DFT results

| Crystal | Symmetry | System | Method | Magnetization M [μ_B/atom] | lab value |
|---|---|---|---|---|---|
| VWS3Se | P3m1 | - | GGA-PBEsol | 0.12 | - |
| Cu3Ti | Pm-3m | - | HSE | 0.61 | - |
| SrCoO2 | P3121 | - | r²SCAN | 0.75 | - |
| Rh2AgCu3 | P4/mmm | on the lattice of Rh2AgZn3 | HSE | 0.32 | - |
| WMn2 | I4/mmm | - | r²SCAN | 1.60 | - |
| SnGdO | C2/m | - | TM | 0.00 | - |
| FeMo2Mn | F-43m | - | AM05 | 0.78 | - |
| rhombohedral LaFeO3 | R-3c | - | revTPSS | 0.79 | LaFeO3 (orthorhombic perovskite, Pnma): saturation moment per atom = 0.0088 μB (single crystal, in a saturating field, weak ferromagnetic moment of canted antiferromagnet, bulk) |